Computed values

compound & space group & system & theory & remark & result \\
\hline
K₂ThI₆ & P-31m & - & r2SCAN+D3(BJ) & - & formation energy -1.80 eV per atom \\
orthorhombic ordered Sc$_{0.25}$Al$_{0.75}$N & Amm2 & - & HSE06 hybrid DFT & - & highest Γ-point phonon frequency of the simulation cell 824.5 cm-1 \\
Sc4Zn3Ga & R-3m & - & DFT (PBEsol) & - & cell volume per atom 18.0 Å^3/atom \\
Mg2PbSiAs4 & I-4 & - & DFT (PBEsol) & - & directionally averaged hole effective mass (harmonic mean) 0.152 m0; Hill-averaged shear modulus G$_{H}$ 21.84 GPa; E$_{Hill}$ 57.57 GPa; single-crystal elastic constant C11 74.48 GPa; single-crystal elastic constant C12 42.24 GPa \\
orthorhombic Cu-Sn compound CuSn$_{4}$ & Ccce & +2% uniaxial strain along [010], other dimensions held & DFT (PBEsol) & - & wavenumber of the lowest-lying optical phonon at the Brillouin zone centre (negative if imaginary) 35.44 cm-1 \\
tetragonal zirconium nickel silicide ZrNi$_{2}$Si$_{2}$ & I4/mmm & -1.2% biaxial strain in the (001) plane & WC & - & DOS within ~0.2 eV of E$_{F}$ 0.626 states/eV per atom \\
monoclinic Mg-Hg-Rh-Ni compound MgHg$_{3}$RhNi & C2/m & at 12 GPa & r2SCAN+rVV10 & - & DOS within ~0.2 eV of E$_{F}$ 0.387 states/eV per atom \\
hexagonal Mn-Cu-Ga compound MnCuGa & P6$_{3}$/mmc & +2.4% biaxial strain in the (11-20) plane & WC & - & DOS within ~0.2 eV of E$_{F}$ 0.675 states/eV per atom; electron spin polarization in an energy window around E$_{F}$ -41.25 %; largest local spin magnetic moment μ$_{spin}$ 3.266 μB \\
PbRuTeO6 & P312 & +2% biaxial strain in the (0001) plane, other dimensions held & HSE06 hybrid DFT & - & total magnetic moment per atom 0.22 μB/atom \\
monoclinic PbB$_{2}$SeS$_{3}$ & C2 & - & HSE06 hybrid DFT & doubtful: it includes the strain energy of another functional's geometry & alloy formation enthalpy from the I422 parent compounds PbB$_{2}$Se$_{4}$ and PbB$_{2}$S$_{4}$ 3.620 meV atom⁻¹ \\
monoclinic lanthanum bismuth oxide LaBiO$_{4}$ & C2/c & - & DFT-LDA & - & calculated min. direct gap 1.214 eV \\
orthorhombic ordered K$_{0.5}$Rb$_{1.5}$PdH$_{2}$ & Amm2 & - & DFT (PBEsol) & - & polycrystalline longitudinal elastic wave velocity v$_{l}$ 2.718 km/s; polycrystalline shear wave velocity 1.504 km/s; Debye temperature Θ$_{D}$ from the average sound velocity 177.5 K \\
tetragonal CsHS (cesium hydrogen sulfide) & I4/m & - & HSE06 hybrid DFT & - & cell volume per atom 26.9 Å^3/atom \\
monoclinic Sn$_{4}$PbGeS$_{2}$Te$_{4}$ & Cm & - & PET-OMat-S (machine-learned potential) & - & formation energy -0.31 eV per atom \\
Ag2AlBS4 & I-4 & - & DFT (PBEsol) & without LO-TO splitting & highest-frequency Γ mode without LO–TO splitting 615 cm-1 \\
trigonal Ge$_{3}$C & P3m1 & - & HSE06 hybrid DFT & doubtful: it includes the strain energy of another functional's geometry & formation energy 1.09 eV per atom \\
monoclinic ordered Sc$_{0.5}$Al$_{0.25}$Ga$_{0.25}$N & C2/m & - & HSE06 hybrid DFT & without LO-TO splitting & highest-frequency Γ mode without LO–TO splitting 693 cm-1 \\
orthorhombic strontium tin sulfide SrSnS$_{3}$ & Pnma & - & r2SCAN meta-GGA & - & calculated band gap E$_{g}$ 1.12 eV \\
tetragonal Y-In-Zn compound Y$_{3}$InZn$_{2}$ & P4/mmm & - & r2SCAN meta-GGA & - & DOS within ~0.4 eV of E$_{F}$ 0.663 states/eV per atom; highest Γ-point phonon frequency of the simulation cell 182.8 cm-1 \\
tetragonal zirconium zinc silicide Zr$_{2}$ZnSi & P4/mmm & - & DFT (PBEsol) & - & cell volume per atom 17.5 Å^3/atom \\
trigonal magnesium cadmium sulfide MgCd$_{2}$S$_{3}$ & P3m1 & -3% biaxial strain in the (0001) plane, other dimensions held & HSE06 hybrid DFT & - & calculated band gap E$_{g}$ 2.61 eV \\
tetragonal ordered Hf$_{0.5}$Ti$_{0.5}$TaGe & P4mm & - & HSE06 hybrid DFT & - & calculated band gap E$_{g}$ 0.00 eV \\
orthorhombic Ag$_{2}$CdGeSe$_{2}$Te$_{2}$ & Fmm2 & - & MACE-MPA-0 (machine-learned potential) & - & formation energy -0.26 eV per atom \\
trigonal HfMoSe₃Te & P3m1, #156 & same cell size and shape as TiMoSe₃Te & TM & - & calculated band gap E$_{g}$ 0.00 eV \\
hexagonal Ti-In compound Ti$_{5}$In & P$\bar{6}$2m & +1% biaxial strain in the (0001) plane & DFT (PBEsol) & without LO-TO splitting & highest-frequency Γ mode without LO–TO splitting 245 cm-1 \\
tetragonal copper scandium chloride CuScCl$_{4}$ & I$\bar{4}$ & - & r2SCAN+D3(BJ)+SOC & - & conduction-band effective mass 2.34 m0 \\
hexagonal ordered TiZnIn$_{0.5}$Ga$_{0.5}$ & P$\bar{6}$m2 & - & SCAN & doubtful: it includes the strain energy of another functional's geometry & formation energy -0.31 eV per atom \\
monoclinic Ag$_{2}$Ga$_{2}$GeO$_{6}$ & C2/m & at 12 GPa & DFT-LDA & - & calculated min. direct gap 1.195 eV \\
rhombohedral barium bismuthate & - & +2.25% biaxial strain in the (11-20) plane, other dimensions held & r2SCAN+rVV10 & doubtful: the cells may differ in a second way, such as a distortion that only some of them made, so their differences needn't come from the stated change & calculated band gap E$_{g}$ 0.28 eV \\
barium monoferrite (BaFe2S4) & I4/m & - & HSE03 & without LO-TO splitting & highest-frequency Γ mode without LO–TO splitting 396 cm-1 \\
orthorhombic titanium carbide Ti$_{3}$C & Immm & - & HSEsol & - & calculated band gap E$_{g}$ 0.00 eV \\
Zn4SSe2Te & I-42m & -3% uniaxial strain along [001] & DFT-LDA & - & energy relative to the unstrained structure 3.337 meV atom⁻¹; σ (uniaxial, tension positive) -1.487 GPa \\